Simulation summary

| Crystal | Case | Functional | Remark | Result |
|---|---|---|---|---|
| Si4O5N2 on (001)-oriented Si | Si dangling bond (backed by three Si, a model of the Pb1 centre) near the interface, 1.0 Å into the Si from interface 2, total charge 0, reaction: Si-F → bare Si + F in a nearby bond | hybrid DFT (HSE06) | one path at one site in one model; the bonds that change differ from those named; may include a change elsewhere in the stack; not checked against measurements | forward barrier 2.43 eV |
| dangling bond of Si3≡Si• type near the Si(001)/Al2O3 interface | 0.5 Å into the Si from interface 2, the lower (001) face of Si against Al2O3, total charge 0, reaction: Si-H + HF → Si-F + H2 | DFT (r2SCAN) | one path at one site in one model; not checked against measurements | forward barrier 1.30 eV; reverse barrier 1.83 eV; reaction energy (final less initial state) -0.54 eV |
| a regular Si-O bond near the interface of SiO2 on the polar faces of 4H-SiC | 1.7 Å into the amorphous SiO2 from interface 1, the Si face, (0001), of 4H-SiC against SiO2, total charge 0, reaction: among the atoms of Si-O + HF, a step that breaks F-H and forms Si-F and O-H | RPBE | one path at one site in one model; a more direct path may be much lower; not checked against measurements | forward barrier 0.92 eV; reverse barrier 0.19 eV |
| a Ga dangling bond (backed by three N) near the interface of SiO2 on the polar faces of Al0.25Ga0.75N | 0.6 Å into the Al0.25Ga0.75N from interface 1, the metal face, (0001), of Al0.25Ga0.75N against SiO2, total charge 0, reaction: among the atoms of Ga-H + H′2, a step that breaks Ga-H and H-H and forms Ga-O and H-H | HISS | one path at one site in one model; a more direct path may be much lower; the H2 is bound to the site; not checked against measurements | forward barrier 0.81 eV |
| Si•(O₂Si) dangling bond near the Si(111)/SiO2 boundary | 1.4 Å into the amorphous SiO2 from interface 1, total charge 0, reaction: Si• + HF → Si-F + H | hybrid DFT (HSE06) | one path at one site in one model; the released atom ends up bonded, not free; not checked against measurements | forward barrier 0.16 eV |
| regular Al–Sn bond near the a-Al2O3/SnO(001) interface | 0.7 Å into the SnO from interface 1, total charge 0, reaction: Al-Sn + HCl → Al-Cl + H-Sn | HSE06+D3(BJ) | one path at one site in one model; not checked against measurements | forward barrier 1.17 eV; reverse barrier 0.82 eV; reaction energy (final less initial state) 0.35 eV |
| •Si≡(Ge,O,Si) dangling bond near the interface of the HfO2/SiO2/Si0.75Ge0.25(001) stack with the Si0.75Ge0.25 strained to Si | 0.6 Å into the Si0.75Ge0.25 from interface 1, the upper (001) face of Si0.75Ge0.25 against SiO2, total charge 0, reaction: Si-H + H2S → Si-SH + H2 | DFT (r2SCAN) | one path at one site in one model; an end point may not be fully relaxed; the reactants have a lower arrangement; not checked against measurements | forward barrier 3.50 eV |
| Ge•(Si₂Ge) dangling bond near the relaxed Si0.5Ge0.5(001)/SiO2 boundary | 1.4 Å into the Si0.5Ge0.5 from interface 1, total charge 0, reaction: Ge-Cl + H2O → Ge-OH + HCl | RPBE | one path at one site in one model; an end point may not be fully relaxed; more than one step, with one saddle converged; not checked against measurements | forward barrier 0.87 eV |